Calculated properties

Task: estimate the r²SCAN result for C₁₀H₆F₂AuI₄N₂ (P1̄) (remark: doubtful: the average over energy may be far from the value at the Fermi level itself, and can even change the other way).
Answer: density of states within about 0.4 eV of the Fermi energy 0.109 states/eV per atom

Q: What does PBEsol give for In₃AlAs₄ (R3̄m) (remark: doubtful)?
A: The density of states within about 0.2 eV of the Fermi energy is 0.505 states/eV per atom.

Q: What does HLE17 give for YCl₃ (Pmmn)?
A: The electron band mass is 1.41 m0.

Q: What does HSE06 give for AlB₄Sb₃As₂ (R3m) (remark: doubtful: it includes the strain energy of another functional's geometry)?
A: The formation energy from the elements is 0.27 eV/atom.

Q: What does HSE06 give for 2H-CuAlO2 (P63/mmc)?
A: The calculated E_g (direct) is 3.988 eV and the median of the optical transition energies is 7.823 eV.

Task: estimate the r²SCAN result for RhAgNiAl5 (P3m1).
Answer: density of states within about 0.2 eV of the Fermi energy 0.224 states/eV per atom

Task: estimate the PET-MAD-S 1.6 (machine-learned potential) result for fluorite-type PtSn₂ (Fm3̄m) ([110]–[001] shear strain: +4.5%).
Answer: strain energy E_s 2.397 meV/atom and shear component of the stress tensor 0.781 GPa

Q: What does LAK give for CuAuNiSn₂ (P3m1)?
A: The calculated band gap is 0.00 eV.

Task: estimate the vdW-DF3-opt2 result for K₂LiGaF₆ (Fm3̄m).
Answer: electron band mass 0.68 m0

Q: What does r²SCAN give for Li₂CaZrAs₄ (P4mm)?
A: The a-axis lattice constant is 3.797 Å, the cell parameter along the c axis is 10.59 Å, the theoretical density is 4.839 g/cm³, the average nearest-neighbor distance ⟨d_NN⟩ is 2.682 Å, the shortest center-to-vertex distance in the Ca coordination polyhedron is 3.001 Å and the longest Ca–X distance (X = first-shell neighbor) is 3.185 Å.

Q: What does r²SCAN give for In₃GaPAs₃ (Cm) (ε_biax = -2% in the (001) plane)?
A: The calculated E_g (direct) is 0.330 eV.

Q: What does PET-OMat-S (machine-learned potential) give for TaMoSi (Pnma)?
A: The lowest q = 0 optical phonon frequency ν_opt (minus sign if imaginary) is 46.47 1/cm.

Q: What does PBEsol give for SrSiOSe₂ (P2₁2₁2₁)?
A: The hole effective mass (harmonic mean over directions) is 0.803 m0.

Q: What does vdW-DF3-opt1 give for Ti₄PbSn (P6̄m2)?
A: The average volume per atom is 18.2 Å³ per atom.

Q: What does r²SCAN give for Mg3Lu4Al (P4/mmm) (+2.4% biaxial strain in the (001) plane, other dimensions held)?
A: The average nearest-neighbor distance ⟨d_NN⟩ is 3.204 Å, the shortest center-to-vertex distance in the Mg coordination polyhedron is 3.245 Å and the longest Mg–X distance (X = first-shell neighbor) is 3.790 Å.

Task: estimate the PBEsol result for BiNbO₄ (Cmc2₁) (ε_biax = -1.5% in the (001) plane).
Answer: hole effective mass (harmonic mean over directions) 1.571 m0, strain energy E_s 4.963 meV/atom and avg. in-plane stress (+ = tension) -3.571 GPa